First-principles data

## CuGaOTe (P3m1), under an applied pressure of 1.5 GPa
DFT (PBEsol) results
D(E) averaged from about 0.2 eV below to about 0.2 eV above EF: 0.486 states/eV per atom
average electron speed at the Fermi level: 4.457 10⁵ m/s

## FePtNi6 (P4/mmm), shear strain of +2.25% between the [100] and [001] directions
r2SCAN meta-GGA results
D(E) averaged from about 0.2 eV below to about 0.2 eV above EF: 0.963 states/eV per atom
spin polarization P close to the Fermi level: -66.98 %
max. atomic spin moment ms: 3.099 μB

## TiNb2N3 (I4/mmm), [110] axis strained by +2%, remaining dimensions unchanged
DFT (PBE) results
D(E) averaged from about 0.2 eV below to about 0.2 eV above EF: 0.491 states/eV per atom
energy difference ΔE with respect to the unstrained lattice: 7.803 meV atom⁻¹
uniaxial stress (+ tensile, − compressive): 11.54 GPa

## dhcp Al (P63/mmc)
DFT (PBE) results
D(E) averaged from about 0.2 eV below to about 0.2 eV above EF: 0.406 states/eV per atom
average electron speed at the Fermi level: 13.03 10⁵ m/s